According to B3LYP, the (110) facet of thortveitite-type cadmium pyrovanadate (11.1 Å thick film) has a calculated direct gap Eg,dir of 4.495 eV. At the PET-OMat-S (machine-learned potential) level, a neutral B vacancy in cubic BAs [F-43m] (32-atom cell, As-rich) shows a defect formation enthalpy ΔHf of 2.07 eV. According to PBE0, Cs2AgBiF6 [Fm-3m] has a calculated width of the largest electronic gap close to EF of 4.842 eV and a calculated energy gap between occupied and unoccupied states of 4.842 eV. According to PET-OMAD-S+D3(BJ) (machine-learned potential), Al3InGaAs5 [Pm] has a ΔHf of -0.28 eV atom⁻¹. At the RPBE level, the (001) facet of CdSb4 [P21/c, monoclinic] (18.1 Å thick film) shows an electron affinity of 4.43 eV. According to DFT (PBE), the (100) facet of rutile germanium(IV) oxide (11.2 Å thick film) has a VBM depth below vacuum of 8.28 eV. According to optB86b-vdW, rocksalt zirconium(III) nitride has an average DOS within approximately ±0.4 eV of the Fermi level of 0.327 states/eV per atom. At the LAK level, a (001)-oriented film of scandium(III) nitride (approximately 11 Å thick) shows a VBM depth below vacuum of 3.82 eV.